r2SCAN ΔSCF on r2SCAN+rVV10 geometries run on bare Pt(111), surface Pt atom (bonded to 9 Pt, and to Si of the adsorbate; 0.1 Å above the adsorbate-free surface's top heavy atom) beside reacted SiH4 (split into SiH (on Pt) and 3 × H (on Pt)), coverage 0.94 per nm² (remark: its lab check passed, but had no case like this; other products may be lower) finished: core-level Pt 4f7/2 binding energy (from the Fermi level, calibrated to one measured line) = 71.49 eV, core-level Pt 4f7/2 binding-energy shift (relative to the substrate's own line) = 0.43 eV, initial-state part of the Pt 4f7/2 shift (relative to the substrate's own line) = 0.02 eV, final-state (screening) part of the Pt 4f7/2 shift (relative to the substrate's own line) = 0.41 eV
harmonic transition-state theory on RPBE//rev-vdW-DF2 run on dissociation of Al(Me-amd)(CH3)2* into Al(CH3)2* and Me-amd* on Ni2Al3(10-11) with Al termination, Me-amd: N,N'-dimethylacetamidinate finished: log10 of the forward rate constant in s⁻¹ (200 °C) = 10.3, log10 of the forward rate constant in s⁻¹ (300 °C) = 10.9, log10 of the forward rate constant in s⁻¹ (400 °C) = 11.3, log10 of the backward rate constant in s⁻¹ (300 °C, per site at unit coverages) = 4.3, log10 of the reaction probability per collision from the gas (300 °C) = -6.4
LAK on r2SCAN geometries run on a-In–Ga–Zn–O with cation ratio In:Ga:Zn = 1:1:4, O atom (bonded to 4 Zn; 3.35 Å from the defect) at interstitial H (charge +1; as a hydroxyl; nearest metals Zn at 2.4 Å, Zn at 2.4 Å, Zn at 2.5 Å, Zn at 2.7 Å and In at 2.7 Å) (remark: such values missed their lab check; a learned potential made the glass) finished: quadrupole coupling C_Q of ¹⁷O = 1.29 MHz
r2SCAN+rVV10 run on GaEt3 adsorbed on Si(110), with one H on each top Si atom, molecular adsorption, coverage 0.80 nm⁻² (remark: not checked against measurements) finished: adsorption energy (negative if bound) = -0.58 eV
HSE run on HfSiO4 in I4_1/amd, Al-Ti pair (AlSi–TiHf), charge +1, spin 1, about C1 symmetry, nucleus: Hf with 8 O at 2.05 to 2.29 Å, 2.2 Å from the atom with the most spin (remark: hardly checked against measurements for such a metal; the isotropic part lacks core polarization) finished: principal ¹⁷⁷Hf hyperfine value (smallest in size) = -6.56 MHz, principal ¹⁷⁷Hf hyperfine value (middle in size) = -6.76 MHz, principal ¹⁷⁷Hf hyperfine value (largest in size) = -7.83 MHz
B3LYP-D4/C-PCM with 12 explicit outer waters run on [Pd(CH2N5)(OH)(H2O)2](aq), square planar, singlet, ligand bound by 1 ring N; ligand, in any protonation state: 5-aminotetrazolate finished: mean bond length from Pd to the ligand's ring N = 1.990 Å, mean bond length from Pd to hydroxide = 1.996 Å, mean bond length from Pd to water = 2.082 Å, number of hydrogen bonds donated to the outer waters = 3, number of hydrogen bonds accepted from the outer waters = 6
HSE06 ΔSCF on r2SCAN+rVV10 geometries run on clean a-Al2O3 slab, surface Al atom (bonded to 4 O, and to P of the adsorbate; 1.2 Å below the adsorbate-free surface's top heavy atom) beside intact adsorbed PH3, areal coverage of 0.90 per square nanometer (remark: its lab check passed, but had no case like this; one small patch, and a learned potential made the glass) finished: core-level Al 2p3/2 binding-energy shift (relative to the substrate's own line) = 0.22 eV
HSE run on substitutional Zn on an Hf site near the amorphous HfO2/amorphous In3GaZn2O8 interface, a-HfO2 side, 2.0 Å from interface 1, site with 8 O nearest neighbors (remark: one site in one model) finished: net spin moment (charge state -1) = 1 μB, length of the Zn atom's shortest bond, to O (charge state -1) = 1.946 Å, intrinsic atomic orbital (IAO) charge of the Zn atom (charge state -1) = 1.51 e, largest Hirshfeld spin of one atom, on O (charge state -1) = 0.74 μB
GGA-PBEsol run on hydroxylated α-cristobalite SiO2(101) (single silanols, 4.9 OH/nm²), band of the O-H stretch of weakly hydrogen-bonded OH bonded to Si (one mode per cell) at the reacting site before the step O-Ru(C5H5)(CO)2* + H2O → O-Ru(OH)(CO)2* + CpH (earlier: RuCpEt(CO)2 binds at O-H and loses Et as C2H6), cell covering 1.6 square nanometres (remark: such values missed their lab check in r2SCAN+rVV10) finished: harmonic wavenumber = 3686 cm-1
HSE06 on r2SCAN geometries run on amorphous In-Zn-O with In:Zn = 2:1, O atom (bonded to 1 In and 2 Zn at 1.91 to 2.04 Å), sample 5, generated by quenching, no defect introduced (remark: such values missed their lab check; a learned potential made the glass) finished: quadrupole coupling C_Q of ¹⁷O = 6.12 MHz
r²SCAN run on AlAs in F-43m, recoiling Al atom, primary knock-on atom with 4 bonds to As, initial kinetic energy 9.95 eV, directed along [0.34 0.92 -1], 49° from head-on with a bonded neighbor, aimed 1.0 Å wide of the Al atom 3.9 Å ahead, one 144-atom simulation at 0 K (remark: not checked against measurements) finished: potential energy over the perfect crystal's (at the trajectory's highest frame) = 8.59 eV
GGA-PBEsol run on Re_3 cluster supported on a MoTe2 monolayer, lowest-energy structure found, unreacted with the surface (remark: the same calculation in r2SCAN+rVV10 missed its lab check; rests on an intact structure that is metastable against reacting with the surface; a cluster changed between flat and heaped in this method; the flat form isn't level) finished: energy per atom relative to the bulk metal = 4.33 eV, binding energy per atom against free atoms (positive if bound) = 4.45 eV
r2SCAN+rVV10 run on BiSbTe3 in P2/m, In on Bi's site, an ordered alloy finished: Bader charge of the In atom (defect charge 0) = 0.87 e
PBEsol on HSE06 geometries run on beta-Ga2O3, oxygen divacancy (VO–VO), charge +1, spin 1/2, on the O site with 3 Ga at a mean 1.91 Å and the O site with 3 Ga at a mean 1.87 Å, about C1 symmetry, nucleus: Ga with 5 O at 1.90 to 2.03 Å, 3.42 Å from the atom with the most spin (remark: this charge is never the stable one) finished: quadrupole coupling eQVzz/h of ⁶⁹Ga = 24.2 MHz, net spin on the atom (in its Voronoi cell) = 0.031 electrons
RPBE//rev-vdW-DF2 run on elementary step H2O* → OH* + H* on the Ru(0001) surface precovered by 1.9 chd nm⁻², 1.59 nm² cell, chd: 1,3-cyclohexadiene (remark: any barrier to entering the layer is left out) finished: energy of the transition state relative to the gas-phase reactant = 0.67 eV
PBE0-D3(BJ)/SMD//B3LYP-D4 with no outer waters run on aqueous ligand substitution [TeO(OH)2(H2O)] + C3H4O4 → [Te(C3H3O4)(OH)3] + H2O, ligand, in any protonation state: malonate (remark: not checked against measurements, and ωB97M-V/SMD's mean absolute error on binding constants is 9.3 log units) finished: log10 of the equilibrium constant at 25 °C = 6.1